Computed values

Q: What does scalar-relativistic CCSD(T) give for an isolated pair of neutral Sn and Hg atoms (lowest electronic state found, relative to the separate atoms) (remark: not checked against measurements)?
A: The pair interaction energy at an interatomic distance of 2.6 Å is -0.268 eV.

Q: What does r2SCAN give for vacant O site near the boundary between non-crystalline ZrO2 and non-crystalline Al2O3 (3.1 Å deep in the a-ZrO2 layer measured from interface 2, bonded to 2 Zr) (remark: one site in one model; the glass itself may hold the carrier; not converged with the cell's size; the same calculation in HSE06 missed its lab check)?
A: The thermodynamic charge-state transition energy (+1/0) measured from the valence band top of amorphous ZrO2 is 3.73 eV.

Task: estimate the ωB97M-V//ωB97X-D3(BJ) result for the reaction (CH2SiH3)2(g) + e⁻ → SiH3CHCH2SiH3⁺(g) + H⁻(g) + e⁻ (parent molecule: 1,4-disilabutane) (remark: not checked against measurements).
Answer: thermochemical threshold at 0 K 10.16 eV

Q: What does ωB97M-V//ωB97X-D3(BJ) give for the gas-phase dissociative ionization e⁻ + GaCl(NEtMe) → GaCl + NEtMe⁺ (rearranged) + 2 e⁻ (remark: not checked against measurements)?
A: The thermochemical threshold at 0 K is 5.92 eV.

Q: What does PBEsol on r2SCAN+rVV10 geometries give for a (10-10) slab in vacuum with 6 cation layers cleaved from bulk wurtzite AlN (space group P6_3mc) (cell: 2×1, cell area: 31 Å², H2O uptake: 3 per face per cell) (remark: not checked against measurements; some molecules are loosely bound and turn easily; sensitive to the arrangement of H)?
A: The abs(E_vac(top face) − E_vac(bottom face)) is 0.00 eV.

Q: What does transition-state theory on rev-vdW-DF2//r2SCAN+rVV10 give for the etch step (*N)2SnF2 + H2O(g) → (*N)SnF2(OH) + *NH (H2O breaking the Sn-N back bond; once the site has reacted with 1 HF; Sn in place of the reacting Si atom; the site also has a dative bond to *NH2) on β-Si3N4(0001) with 6.0 NH2 and 6.0 NH per nm² (1.50 nm² cell) (remark: r2SCAN+rVV10 missed its lab check on barriers; a higher saddle may lie on the way)?
A: The log10 reaction rate (s⁻¹ per free site, from gas, 1 Torr, 25 °C) is -8.8, the log10 reaction rate (s⁻¹ per free site, from gas, 1 Torr, 250 °C) is -4.5, the log10 reaction rate (s⁻¹ per free site, from gas, 1 Torr, 600 °C) is -2.0, the log10 of the rate constant in s⁻¹ for reaction from the adsorbed state at 25 °C is -7.4, the log10 of the rate constant in s⁻¹ for reaction from the adsorbed state at 250 °C is 0.7 and the log10 of the rate constant in s⁻¹ for reaction from the adsorbed state at 600 °C is 4.9.

Task: estimate the rev-vdW-DF2 result for a parallel bilayer of PtSe2 on HfS2 in AbC CaB stacking (stacking written from the bottom layer up, anion sites capitalized, lattice mismatch fully accommodated by strain) (remark: not checked against measurements; sensitive to the choice of valence shells).
Answer: energy difference ΔE from the AbC AbC configuration 81.76 meV per unit cell and van der Waals gap (distance between facing atomic planes) 3.607 Å

Q: What does HSE06 on r2SCAN geometries give for an O atom (bonded to 2 In, 1 Ga and 1 Zn; 1.67 Å from the defect) at interstitial H (charge +1; as a hydroxyl; nearest metals Ga at 2.5 Å, Ga at 2.6 Å, Ga at 2.7 Å, In at 2.8 Å and Zn at 2.8 Å) in amorphous InGaZnO4 (cooled at 270 K/ps) (remark: such values missed their lab check; a learned potential made the glass)?
A: The nuclear quadrupole coupling constant C_Q of ¹⁷O is -4.16 MHz.